r²SCAN+rVV10 gives an N atom (bonded to 2 C and Si, and to Si of the surface; one of 2 alike) of intact adsorbed SiH2(NEt2)2 on bare Si(100) in the p(2×2) buckled-dimer reconstruction (adsorbate coverage of 0.42 per nm²) (remark: partly dissociated, with a bond stretched by over 18%; at best metastable, as a reacted form is lower) a smallest bonded N–C distance of 1.49 Å, a d_max(N–C) of 1.50 Å, a bonded N–Si distance of 2.15 Å, a length of the N-Si bond to the substrate of 1.88 Å and a height above the topmost non-hydrogen atom of the adsorbate-free surface of 1.4 Å.
rev-vdW-DF2 predicts that adsorbed SiH4 on Ru(10-15) with preadsorbed Si at 5.9 atoms/nm² (slab cell with a surface area of 1.35 nm²) (remark: this method missed its lab check on clean surfaces; it may split as it lands) has an adsorption energy (negative values indicate binding) of -1.93 eV.
GGA-PBEsol gives randomly distributed Zn_Cu substitutional defects in Cu [Fm-3m] (c = 5.8/100 per lattice site) an RMS atomic displacement from lattice sites of 0.02 Å and an ε_max, largest principal strain against the volume-matched perfect crystal, in any cell, ±2 pp of 0.8 %.
HSE06 hybrid DFT gives the Ti_Zr-Vac_O complex in monoclinic ZrO2 (charge 0, spin 1, on the O site with 3 Zr at a mean 2.09 Å, about C1 symmetry, nucleus: O with 2 Zr at 2.03 to 2.09 Å and 1 Ti at 2.04 Å, 2.04 Å from the atom with the most spin) a p contribution to the site's PAW-sphere spin magnetisation of -0.011 electrons.
optB88-vdW//rev-vdW-DF2 gives the reaction Mo(acac)3* + O* → Mo(CH3C(O)CC(CH3)O)(acac)2* + OH* on Mo(110) precovered with 6.8 O per nm² (1.75 nm² cell, acac: acetylacetonate) (remark: the same calculation in rev-vdW-DF2 missed its lab check on clean surfaces' barriers; close to its periodic image, so may depend on the cell's size) an activation energy relative to the separately adsorbed reactants of 2.20 eV.
BEEF-vdW on rev-vdW-DF2 geometries gives an ordered monolayer of the carboxylic acid C13H26O2 (R-COOH → RCOO* + ½ H2, R = dodecyl) on pristine NiAl(110) (remark: not checked against measurements; a small difference, which magnifies errors) a differential reaction energy per molecule from 3.46 to 4.33 molecules/nm² (negative = favorable) of -2.3 eV.
PBEsol with a finer k-mesh on r²SCAN+rVV10 geometries gives a short-circuited TaC(001)/Hf0.5Zr0.5O2(001)/TaC(001) heterostructure with Hf0.5Zr0.5O2 in the polar orthorhombic phase (Pca2_1) (cation-ordered monodomain film of 8 cation layers, rocksalt TaC electrodes strained to the film lattice, sharp interfaces, P relative to cubic fluorite) (remark: the same calculation in HSE06 missed its lab check; the electrode is strained by up to 5.3%) an electron barrier height for polarization directed away from the interface of 2.51 eV, an electron Schottky barrier height with polarization pointing toward the interface of 1.07 eV, an E_F − E_V at the interface that the polarisation points away from of 1.55 eV and an E_F − E_V at the interface that the polarisation points towards of 2.99 eV.
LAK on r²SCAN geometries gives an O atom (bonded to 3 In and 1 Zn; 2.95 Å from the defect) at interstitial H (charge -1; as a hydroxyl; nearest metals In at 2.5 Å, In at 2.6 Å, In at 2.8 Å, In at 2.9 Å and In at 3.3 Å) in a-InZnO (In:Zn = 1:2) (remark: such values missed their lab check; a learned potential made the glass; metals trap two of the electrons, and in HSE06 such forms are almost never as stable as charge +1; includes a lasting rearrangement of the glass) a ¹⁷O QCC (C_Q) of -1.88 MHz.
rev-vdW-DF2 gives the band of the Si-O stretch of O bonded to Al and Si (mixed with the Al-O stretch of O bonded to Al and Si; one mode per cell) at the reacting site before the step Al-O-H* + Hf(NMe2)4 → Al-O-Hf(NMe2)3* + HNMe2 (earlier: AlMe3 monomer binds at O-H and loses Me as CH4, then H2O replaces the grafted group's Me with OH, releasing CH4 (twice)) on α-cristobalite SiO2(101) with 4.9 single silanols per nm² (1.6 nm² cell) an average length of the stretching bonds of 1.600 Å.
r²SCAN+rVV10 with HSE06 band edges predicts that the point defect Ge_Bi in rhombohedral Bi2Se3 [R-3m] (at the chemical-potential limit giving the lowest formation energy, Δμ(Ge) = -0.07 eV, Δμ(Bi) = -0.47 eV (elemental references)) (remark: not checked against measurements) has a formation energy (charge +1, Fermi level at VBM) of 0.42 eV, a formation energy (charge 0, Fermi level at VBM) of 0.84 eV, a formation energy (charge -1, Fermi level at VBM) of 0.90 eV and a formation energy for E_F in the middle of the band gap of 0.49 eV.
G0W0@ωB97X-D3(BJ)//ωB97X-D3(BJ) predicts that gaseous AlF2(NH2) (name: amidodifluoroaluminium) (remark: not checked against measurements) has an IE of occupied level 2, numbered from the top with degenerate levels merged of 14.8 eV, an IE of occupied level 3, numbered from the top with degenerate levels merged of 15.1 eV, an IE of occupied level 4, numbered from the top with degenerate levels merged of 15.6 eV, an IE of occupied level 5, numbered from the top with degenerate levels merged of 15.8 eV, an IE of occupied level 6, numbered from the top with degenerate levels merged of 16.2 eV and an IE of occupied level 7, numbered from the top with degenerate levels merged of 17.3 eV.
r²SCAN ΔSCF on r²SCAN+rVV10 geometries gives a Cl atom (in Cl3Si; bonded to Si, and to Zn of the surface) of the adsorbed product of the step SiCl3* → SiCl2* + Cl* (earlier: Si2Cl6 dissociates at its bond to SiCl3; SiCl3 = trichlorosilyl) on bare (10-10) facet of hexagonal wurtzite ZnO (adsorbate coverage of 0.75 per nm²) (remark: not checked against measurements; the product may have lower forms) a Cl 2p3/2 XPS chemical shift referenced to the Cl atom bonded to Si in the free Si2Cl6 molecule of -1.82 eV, an initial-state term of ΔE_B(Cl 2p3/2) relative to Cl attached to Si in Si2Cl6 gas of -0.36 eV and a final-state contribution to the Cl 2p3/2 core-level shift relative to Cl bonded to Si in gas-phase Si2Cl6 of -1.46 eV.
r²SCAN ΔSCF predicts that an O atom (neighbours Ga at 1.88 Å (which has 4 O), Ga at 1.88 Å (4 O), Ga at 1.89 Å (4 O); 2.84 Å from the defect) at an O vacancy holding one H (charge +1; as H on metal; the missing O was bonded to 1 Ga and 3 Zn; nearest metals Zn at 2.0 Å, Zn at 2.0 Å, Ga at 2.1 Å, Zn at 2.1 Å and Ga at 3.2 Å) in a-GaZnO (Ga:Zn = 1:1) (remark: not checked against measurements; a learned potential made the glass; without the cell's charged background, about 0.2 eV higher per unit of positive charge) has an oxygen 1s core-level binding energy minus its mean value in the film without defects of 0.54 eV.
RPBE//r²SCAN+rVV10 predicts that the reaction GaBr2* + F* → Ga vacancy + GaFBr2(g) at a top Ga atom (originally bonded to 5 F) on GaF3(01-12) at its fivefold site (2.01 nm² cell) (remark: not checked against measurements; a state may be metastable) has an etch product desorption energy of 0.66 eV.
r2SCAN meta-GGA gives interstitial P (P_i) diffusion in WSi2 [I4/mmm] (phosphorus kicking out lattice Si, highest saddle for diffusion in 3D, P next to 2 Si and 3 W) a lower vibrational energy ħω of P perpendicular to the migration path (host atoms fixed) of 57 meV and an energy ħω of the higher of the two P modes transverse to the diffusion path (frozen lattice) of 80 meV.
r²SCAN+rVV10 predicts that Al0.75Sc0.25N with 6.25% cation-site Hf doping compensated by 2.08% cation-site vacancies in the layered-hexagonal (h-BN-type) phase, layers held planar (pinned to the wurtzite polymorph's (0001) surface mesh, biaxial in-plane strain of -2%, cation disorder from a single Al32Sc12Hf3N48 SQS) has an effective coordination number of aluminum of 3.3, a mean bond length around Al of 1.815 Å, an effective coordination number of scandium of 4.1, a mean bond length around Sc of 2.020 Å, an effective coordination number of hafnium of 4.4 and a mean bond length around Hf of 2.015 Å.